Calculations on the reaction [C4H9S]* + MoCl5 → Cl* + [C4H9S]MoCl4* at a full inhibitor layer of butanethiol (bound by BuSH → C4H9S* + ½ H2; 5.9 per nm²), less one molecule per cell, on clean (110) facet of Mo (1.54 nm² supercell) with rev-vdW-DF2//r2SCAN+rVV10 (remark: not checked against measurements; other bonds change too; the separated products may be too high) yield a reaction energy (from the separated reactants to the separated products) of 0.78 eV. Calculations on the elementary step Al(C2H5)Cl2* + * → Al(C2H5)Cl* + Cl* on Al3Ta(110) with Al termination with rev-vdW-DF2 (remark: this method puts whole depositions too far uphill) yield a reaction energy (each species adsorbed separately) of 0.47 eV.